Calculated properties

a (001) superlattice of rutile TiO2 and HfO2, 1 and 3 cation planes in turn, stress-free, space group Cmmm; r2SCAN+rVV10 (remark: not checked against measurements); CN_eff(Ti): 6; largest deviation of Ti from its ideal lattice site: 0.00 Å; largest deviation of O from its ideal lattice site: 0.08 Å
perovskite SrTiO3, (001) film at +0.5% biaxial strain, space group Ima2; r2SCAN+rVV10 (remark: not checked against measurements; its symmetry isn't settled); CN_eff(Ti): 5.9; largest deviation of Ti from its ideal lattice site: 0.09 Å; largest deviation of O from its ideal lattice site: 0.14 Å
TiO2:Al (rutile, 2 Al_Ti + 1 V_O in 16 f.u.), lowest arrangement found, (001) film at 0% biaxial strain, space group Fmm2; r2SCAN+rVV10 (remark: not checked against measurements); CN_eff(Ti): 5.6; largest deviation of Ti from its ideal lattice site: 0.39 Å; largest deviation of O from its ideal lattice site: 0.18 Å
tetragonal polymorph of Hf0.5Zr0.5O2 (P42/nmc) with titanium replacing 18.8% of the host cations, stress-free, one quasi-random Hf13Zr13Ti6O64 cell; r2SCAN+rVV10 (remark: the tetragonal cell is distorted, and is tetragonal only on average); CN_eff(Ti): 5.0; average bond length of Ti: 1.933 Å; CN_eff(Hf): 6.3; average bond length of Hf: 2.114 Å; CN_eff(Zr): 6.4; average bond length of Zr: 2.133 Å
Ruddlesden-Popper phase Ba3Ti2O7, (001) film at -2% biaxial strain, space group I4/mmm; r2SCAN+rVV10 (remark: not checked against measurements); CN_eff(Ti): 6; largest deviation of Ti from its ideal lattice site: 0.01 Å; largest deviation of O from its ideal lattice site: 0.11 Å
rutile TiO2 with 1 Lu for Ti and 1 F for O in 8 formula units, lowest arrangement found, stress-free, space group Imm2; r2SCAN+rVV10 (remark: not checked against measurements); CN_eff(Ti): 5.6; largest deviation of Ti from its ideal lattice site: 0.18 Å; largest deviation of F from its ideal lattice site: 0.02 Å; largest deviation of O from its ideal lattice site: 0.20 Å
titanium-doped Hf0.5Zr0.5O2 in the polar Pca2_1 phase, Ti on 6.25% of cation sites, (111) film at +3% biaxial strain, one quasi-random Hf15Zr15Ti2O64 cell; r2SCAN+rVV10; CN_eff(Ti): 5.5; average bond length of Ti: 1.975 Å; CN_eff(Hf): 6.3; average bond length of Hf: 2.125 Å; CN_eff(Zr): 6.4; average bond length of Zr: 2.145 Å
Ga/Ta-substituted SrTiO3 in the perovskite structure (1 Ti-site Ga and 1 Ti-site Ta per 8 f.u.), lowest arrangement found, stress-free, space group R3; r2SCAN+rVV10 (remark: not checked against measurements); CN_eff(Ti): 5.9; largest deviation of Ti from its ideal lattice site: 0.05 Å; average Ga bond length: 1.981 Å; shortest Ga–ligand distance: 1.977 Å; CN_eff(Ga): 6; largest deviation of Ga from its ideal lattice site: 0.02 Å
beryllium- and tantalum-doped TiO2 anatase (1 Be and 2 Ta in place of titanium in 8 formula units), lowest arrangement found, stress-free, space group P1; r2SCAN+rVV10 (remark: not checked against measurements); CN_eff(Ti): 5.9; largest deviation of Ti from its ideal lattice site: 0.10 Å; average Be bond length: 1.580 Å; shortest Be–ligand distance: 1.564 Å; CN_eff(Be): 3; largest deviation of Be from its ideal lattice site: 0.83 Å
anatase TiO2 co-doped with 2 La substituting for Ti and 2 interstitial Li per 8 formula units, lowest arrangement found, stress-free, space group P-1; r2SCAN+rVV10 (remark: not checked against measurements; the anatase cell is partly reconstructed); CN_eff(Ti): 5.2; largest deviation of Ti from its ideal lattice site: 0.96 Å; largest deviation of O from its ideal lattice site: 1.27 Å; average Li bond length: 1.921 Å; shortest Li–ligand distance: 1.900 Å; CN_eff(Li): 5
titanium-doped HfO2 in the polar Pca2_1 phase, Ti on 6.25% of cation sites, (001) film at -2% biaxial strain, one quasi-random Hf30Ti2O64 cell; r2SCAN+rVV10; CN_eff(Ti): 6.4; average bond length of Ti: 2.020 Å; CN_eff(Hf): 6.8; average bond length of Hf: 2.113 Å; CN_eff(O): 3.4; average bond length of O: 2.104 Å
antipolar orthorhombic Pbca ZrO2 with a titanium cation fraction of 6.25%, clamped to the polar phase's (111) plane at -1% biaxial strain, in its own lowest orientation, one quasi-random Zr30Ti2O64 cell; r2SCAN+rVV10; CN_eff(Ti): 6.4; average bond length of Ti: 2.040 Å; CN_eff(Zr): 6.8; average bond length of Zr: 2.142 Å; CN_eff(O): 3.4; average bond length of O: 2.132 Å
perovskite-phase BaTiO3, (110) film at 0% biaxial strain, space group R3m; r2SCAN+rVV10 (remark: not checked against measurements); CN_eff(Ti): 5.1; largest deviation of Ti from its ideal lattice site: 0.19 Å; largest deviation of O from its ideal lattice site: 0.03 Å
rutile-type TiO2 with 1 Bi and 1 Ta substituted on the Ti sublattice per 8-formula-unit cell, lowest arrangement found, stress-free, space group Cm; r2SCAN+rVV10 (remark: not checked against measurements); CN_eff(Ti): 5.3; largest deviation of Ti from its ideal lattice site: 0.30 Å; average Ta bond length: 1.981 Å; shortest Ta–ligand distance: 1.883 Å; CN_eff(Ta): 5.8; largest deviation of Ta from its ideal lattice site: 0.13 Å
rutile TiO2 with 1 Al for Ti and 1 interstitial H in 8 formula units, lowest arrangement found, (110) film clamped to the lattice of IrO2, space group P1; r2SCAN+rVV10 (remark: not checked against measurements); CN_eff(Ti): 5.1; largest deviation of Ti from its ideal lattice site: 0.28 Å; largest deviation of O from its ideal lattice site: 0.22 Å; average H bond length: 0.981 Å; shortest H–ligand distance: 0.981 Å; CN_eff(H): 1
Hf0.5Zr0.5O2 with the monoclinic P21/c structure and 25% cationic substitution by Ti, stress-free, one quasi-random Hf12Zr12Ti8O64 cell; r2SCAN+rVV10; CN_eff(Ti): 5.9; average bond length of Ti: 2.004 Å; CN_eff(Hf): 6.7; average bond length of Hf: 2.118 Å; CN_eff(Zr): 6.7; average bond length of Zr: 2.129 Å